Formula; Space group; System; Method; Density of states within about 0.2 eV of the Fermi level [states/eV per atom]
(010) orthorhombic ordered W0.5Mo0.5Ge2 surface; No. 65; 16.4 Å thick film; LDA; 0.601
nickel phosphide (Ni3P); -; (001)-oriented film, thickness ~10 Å, Pt replacing the outermost Ni atoms; HSE06; 0.317
intermetallic AlCu; -; (010)-oriented film, ~8 Å thick, indexed on the ordered crystal's axes, outermost Al replaced by In; MS0; 0.409
(10-10) hexagonal intermetallic Ti3Ru2Sn3 surface; No. 189; 12.6 Å thick film; PBEsol; 0.658